r2SCAN+rVV10 predicts that WOCl4 adsorbed on Ru(0001), with a full layer of H in fcc hollows (coverage 0.99 per nm², intact) (remark: not checked against measurements) has an adsorbate binding energy Eb (more negative = stronger binding) of -0.72 eV.

RPBE-D3//r2SCAN+rVV10 predicts that Si(nPr)Cl3 adsorbed on α-cristobalite SiO2(101) with 2.4 OSiMe3 and 2.4 OH per nm² (coverage 0.61 per nm², intact) (remark: not checked against measurements; one of several forms of this termination) has an adsorbate binding energy Eb (more negative = stronger binding) of -0.55 eV.

ωB97M-V//r2SCAN+rVV10 predicts that SiHCl3 adsorbed on the fluorinated m-ZrO2(-111) surface with a surface F density of 18.0 nm⁻² (coverage 0.75 per nm², intact) (remark: not checked against measurements; the surface is metastable, as it has a lower form) has an adsorbate binding energy Eb (more negative = stronger binding) of -0.51 eV.

rev-vdW-DF2 gives CH2NH adsorbate on TaSi2(10-12), Si-terminated (remark: this method missed its lab check; the surface itself rearranges) an adsorption energy ΔE_ads (exothermic negative) of -2.04 eV and a ΔE_form with CH4, NH3 and H2 gases as the energy reference of 0.36 eV.

RPA@PBEsol//r2SCAN+rVV10 predicts that MoO2Cl2 over Mo(110) half covered by a (2×1) O adlayer in threefold hollows (coverage 0.89 per nm², intact) (remark: not checked against measurements; partly dissociated, with a bond stretched by over 18%) has an adsorbate binding energy Eb (more negative = stronger binding) of -2.16 eV.

rev-vdW-DF2//r2SCAN+rVV10 predicts that InMe3 adsorbed on Si0.5Ge0.5(100)-(2×1), with one Cl on each dimer atom (coverage 0.82 per nm², intact) (remark: not checked against measurements; partly dissociated, with a bond stretched by over 18%; one random arrangement of the alloy; at best metastable, as a reacted form is lower in r2SCAN+rVV10; a bond of the surface opens) has an adsorbate binding energy Eb (more negative = stronger binding) of -0.49 eV.

rev-vdW-DF2//r2SCAN+rVV10 gives H2O adsorbed on hydroxylated α-Al2O3(1-102), with 4.1 terminal OH and 4.1 bridging OH per nm² (coverage 0.82 per nm², intact) (remark: not checked against measurements) an adsorbate binding energy Eb (more negative = stronger binding) of -1.83 eV.

HSE06-D3//r2SCAN+rVV10 predicts that adsorbed TMA on the clean AlN (10-10) facet (coverage 1.08 per nm², intact) (remark: not checked against measurements; counts from the monomer, though the vapour can be largely dimers; at best metastable, as a reacted form is lower in r2SCAN+rVV10) has an adsorbate binding energy Eb (more negative = stronger binding) of -3.25 eV.

rev-vdW-DF2 predicts that CH3 adsorbed at the Al-terminated γ-TiAl(110) surface (remark: this method missed its lab check) has an adsorption energy ΔE_ads (exothermic negative) of -1.87 eV and a formation energy referenced to gas-phase CH4 and H2 of 0.59 eV.

r2SCAN+rVV10//rev-vdW-DF2 predicts that H2O adsorbate on the aluminum-terminated (001) face of θ-CuAl2 (remark: the same calculation in rev-vdW-DF2 missed its lab check) has an adsorption energy ΔE_ads (exothermic negative) of -0.69 eV.

ωB97M-V//r2SCAN+rVV10 predicts that acetic acid adsorbed on bare rutile TiO2(110) (coverage 0.87 per nm², intact) (remark: depends on the slab's thickness; at best metastable, as a reacted form is lower in r2SCAN+rVV10) has an adsorbate binding energy Eb (more negative = stronger binding) of -1.50 eV.

rev-vdW-DF2 predicts that the C2H4/CoSi(100) adsorption system (Co/Si-terminated, precovered with 15.4 Si atoms nm⁻²) (1.17 nm² cell) (remark: this method missed its lab check on clean surfaces; the surface itself rearranges) has an adsorption energy ΔE_ads (exothermic negative) of -1.79 eV and a ΔE_ads relative to the clean surface (positive = weaker adsorption) of -0.47 eV.

r2SCAN+rVV10 gives AlMe2Cl adsorbed on bare diamond(100), with symmetric dimers (2×1) (coverage 0.99 per nm², intact) (remark: this method missed its lab check; partly dissociated, with a bond stretched by over 18%; counts from the monomer, though the vapour can be largely dimers; at best metastable, as a reacted form is lower in r2SCAN+rVV10) an adsorbate binding energy Eb (more negative = stronger binding) of -1.73 eV.

rev-vdW-DF2//r2SCAN+rVV10 gives adsorption system of HfCl4 on hydroxylated Y2O3(111) (bixbyite), 3.1 bridging OH nm^-2 (coverage 0.52 per nm², intact) (remark: not checked against measurements; at best metastable, as a reacted form is lower in r2SCAN+rVV10; a bond of the surface opens) an adsorbate binding energy Eb (more negative = stronger binding) of -3.09 eV.

r2SCAN+rVV10 predicts that CF3 on a clean germanium (100) surface, p(2×2) reconstruction with asymmetric (buckled) dimers (coverage 0.78 per nm², intact) (remark: this method missed its lab check) has an adsorbate binding energy Eb (more negative = stronger binding) of -2.35 eV.

rev-vdW-DF2 gives SiF4 adsorbed on C54-TiSi2(111) with Si termination (remark: this method missed its lab check) an adsorption energy ΔE_ads (exothermic negative) of -0.19 eV and a ΔE_form with HF, SiH4 and H2 gases as the energy reference of -5.35 eV.

RPBE-D3//r2SCAN+rVV10 predicts that atomic F adsorbed on bare GaSb(110) (coverage 0.63 per nm²) (remark: the same calculation in r2SCAN+rVV10 missed its lab check; a self-trapped state could be lower; the gap nearly closes, so it's sensitive to the cell and method) has an adsorbate binding energy Eb (more negative = stronger binding) of -3.94 eV and an adsorption energy per half F2 molecule consumed, free F2 as reference of -2.96 eV.

HSE06-D3//r2SCAN+rVV10 gives CoCp2 adsorbed on fluorinated monoclinic HfO2(-111), with 18.3 F per nm² (coverage 0.76 per nm², intact) (remark: not checked against measurements; the surface is metastable, as it has a lower form; a bond of the surface opens) an adsorbate binding energy Eb (more negative = stronger binding) of -0.84 eV.

ωB97M-V//r2SCAN+rVV10 predicts that BCl3 adsorbate on Si(110) with a complete Si–H termination layer (coverage 0.80 per nm², intact) (remark: not checked against measurements) has an adsorbate binding energy Eb (more negative = stronger binding) of -0.34 eV.

optB88-vdW//rev-vdW-DF2 gives adsorbed C2H6 on Al/Ir-terminated IrAl(110) (remark: the same calculation in rev-vdW-DF2 missed its lab check) an adsorption energy ΔE_ads (exothermic negative) of -0.28 eV and a formation energy referenced to gas-phase CH4 and H2 of 0.44 eV.

vdW-DF2 gives Si(nPr)(OMe)3 adsorbed on bare Co(0001) (coverage 0.68 per nm², intact) (remark: the same calculation in r2SCAN+rVV10 missed its lab check) an adsorbate binding energy Eb (more negative = stronger binding) of -0.83 eV.

HSE06-D3//r2SCAN+rVV10 gives acetylacetone (enol) adsorbed on hydroxylated bixbyite In2O3(111), with 3.4 bridging OH per nm² (coverage 0.56 per nm², intact) (remark: not checked against measurements; at best metastable, as a reacted form is lower in r2SCAN+rVV10; a bond of the surface opens) an adsorbate binding energy Eb (more negative = stronger binding) of -1.31 eV.

r2SCAN+rVV10//rev-vdW-DF2 predicts that SiCl2F2 adsorbed on Si-terminated MnP-type RhSi(011) (axes b < a < c) (remark: the same calculation in rev-vdW-DF2 missed its lab check) has an adsorption energy ΔE_ads (exothermic negative) of -0.45 eV and a formation energy referenced to gas-phase HF, SiH4, HCl and H2 of -4.86 eV.

RPBE//rev-vdW-DF2 predicts that Co(acac)2 adsorbed on Al/Co-terminated CoAl(110) (acac: acetylacetonate) (remark: the same calculation in rev-vdW-DF2 missed its lab check) has an adsorption energy ΔE_ads (exothermic negative) of 0.62 eV and a formation energy relative to Co(s), CH4(g), H2O(g) and H2(g) of 13.68 eV.

RPA@PBEsol//r2SCAN+rVV10 gives AlCl3 adsorbed on TiN(111), with a full layer of O in the places of the next N (coverage 1.08 per nm², intact) (remark: not checked against measurements; an idealized termination; counts from the monomer, though the vapour can be largely dimers; a bond of the surface opens) an adsorbate binding energy Eb (more negative = stronger binding) of -1.32 eV.

ωB97M-V//r2SCAN+rVV10 predicts that ZrCl4 adsorbed on bare wurtzite ZnO(10-10) (coverage 0.75 per nm², intact) (remark: not checked against measurements) has an adsorbate binding energy Eb (more negative = stronger binding) of -4.30 eV.

r2SCAN+rVV10 gives atomic N adsorbed on GaN(0001), with NH2 on three in four of the top Ga atoms and NH3 on the rest (coverage 0.95 per nm²) (remark: not checked against measurements; the slab has an unscreened polarization field; at best metastable, as a reacted form is lower in r2SCAN+rVV10) an adsorbate binding energy Eb (more negative = stronger binding) of -0.10 eV and an adsorption energy per half N2 molecule consumed, free N2 as reference of 4.69 eV.

HSE06-D3//r2SCAN+rVV10 gives Si(nPr)Cl3 adsorbed on 4H-SiC(0001), with one OH on each top Si atom (coverage 1.02 per nm², intact) (remark: not checked against measurements; an idealized termination) an adsorbate binding energy Eb (more negative = stronger binding) of -0.59 eV.

r2SCAN+rVV10//rev-vdW-DF2 predicts that cyclo[CH2CH2CH2CH2CH2CH2] adsorbed on Al-terminated RuAl(100) (remark: the same calculation in rev-vdW-DF2 missed its lab check) has an adsorption energy ΔE_ads (exothermic negative) of -0.42 eV and a formation energy referenced to gas-phase CH4 and H2 of 3.92 eV.

optB88-vdW//rev-vdW-DF2 predicts that NH3 on Rh(111) with 6.0 preadsorbed N atoms per nm² (1.01 nm² cell) (remark: the same calculation in rev-vdW-DF2 missed its lab check on clean surfaces; the layer has a lower arrangement that the search missed) has an adsorption energy ΔE_ads (exothermic negative) of -1.40 eV and a ΔE_ads relative to the clean surface (positive = weaker adsorption) of -0.27 eV.

ωB97M-V//r2SCAN+rVV10 gives H2S on suspended monolayer hexagonal BN (coverage 0.74 per nm², intact) (remark: not checked against measurements) an adsorbate binding energy Eb (more negative = stronger binding) of -0.19 eV.

rev-vdW-DF2 predicts that SiH2Cl2 adsorbed on Si-terminated NbSi2(10-12) precovered with 5.2 I per nm² (1.53 nm² cell) (remark: this method missed its lab check on clean surfaces; the surface itself rearranges) has an adsorption energy ΔE_ads (exothermic negative) of -0.51 eV.